Computed values

Task: estimate the r2SCAN result for CaCuSn4 [Cmcm].
Answer: resistivity–mean free path product along the worst axis 38.3 ×10⁻¹⁶ Ω m²

Q: What does r2SCAN give for Sc2TaCo9 [R-3m, no. 166]?
A: The resistivity–mean free path product along the worst axis is 13.7 ×10⁻¹⁶ Ω m² and the transport spin polarisation is 44 %.

Q: What does r2SCAN give for Sc4ZrNi2Bi [I4/mcm, no. 140]?
A: The resistivity–mean free path product along the worst axis is 62.8 ×10⁻¹⁶ Ω m² and the transport spin polarisation is -3 %.

Task: estimate the r2SCAN result for Y2CuGe4 [Amm2, no. 38].
Answer: resistivity–mean free path product along the worst axis 52.3 ×10⁻¹⁶ Ω m²

Q: What does r2SCAN+rVV10 give for La5ZnSe4 [I4/mmm]?
A: The resistivity–mean free path product along the worst axis is 53.4 ×10⁻¹⁶ Ω m².

Task: estimate the r2SCAN result for Mo2CoPt [Pmm2, no. 25].
Answer: resistivity–mean free path product along the worst axis 16.7 ×10⁻¹⁶ Ω m²

Task: estimate the r2SCAN result for HfZr3Se6 [C2/m, no. 12].
Answer: resistivity–mean free path product along the worst axis 29.7 ×10⁻¹⁶ Ω m²

Q: What does r2SCAN give for Ba2MgIn [Cmcm, no. 63]?
A: The resistivity–mean free path product along the worst axis is 78.1 ×10⁻¹⁶ Ω m² and the transport spin polarisation is 38 %.

Task: estimate the r2SCAN result for CaGa3(BO3)4 [R32].
Answer: resistivity–mean free path product along the worst axis 360 ×10⁻¹⁶ Ω m² and transport spin polarisation -100 %

Task: estimate the r2SCAN result for La3Pd13B2 [P6/mmm, no. 191].
Answer: resistivity–mean free path product along the worst axis 26.1 ×10⁻¹⁶ Ω m²

Task: estimate the r2SCAN result for TaNb2Al2 [P4/mbm, no. 127].
Answer: resistivity–mean free path product along the worst axis 37.6 ×10⁻¹⁶ Ω m²

Task: estimate the r2SCAN result for Y2MgCu3 [P-3m1].
Answer: resistivity–mean free path product along the worst axis 18.1 ×10⁻¹⁶ Ω m²